compound  symmetry  system  theory  remark  magnetic moment [Bohr magnetons per atom]  lab value
Co<sub>2</sub>Ti<sub>2</sub>Mg  P4/mbm  -  PBE  -  0.00  -
Ru<sub>2</sub>LaNaO<sub>6</sub>  Amm2  +2% biaxial strain in the (001) plane  PBEsol  -  0.10  -
MnOBr  -  nanosheet  PBEsol  -  1.33  -
FePt<sub>3</sub>  Pm-3m  on the lattice of Ni3Fe  LDA (VWN)  -  0.68  unstrained FePt3 (disordered, Fm-3m): saturation moment per atom = 1 μB (disordered by plastic deformation, 24.9 at.% Fe)
TaTi<sub>2</sub>KO<sub>6</sub>  P4mm  at 15 GPa  AM05  not the ground state  0.14  -
ZrW4Ti3Si8  Pm  -1.5% uniaxial strain along [100]  r2SCAN  doubtful: the run may have ended in a false, metastable or unconverged electronic or spin state  0.00  -
PdCo<sub>4</sub>Fe<sub>5</sub>  P4/mmm  +2% biaxial strain in the (001) plane  PBE  -  2.14  -
ScGdTe<sub>2</sub>  R-3m  +0.8% uniaxial strain along [1-100]  r2SCAN  -  1.74  -
CrInO<sub>3</sub>  R3c  +2% biaxial strain in the (10-10) plane  HSE06  -  0.60  -
NaCoO2  Pmmn  +2% uniaxial strain along [001], other dimensions held  PBE  -  0.50  -
V<sub>3</sub>HfO<sub>8</sub>  P2/m  -  LDA  -  0.25  -
VCrS<sub>4</sub>  P-6m2  -  r2SCAN+rVV10  -  0.15  -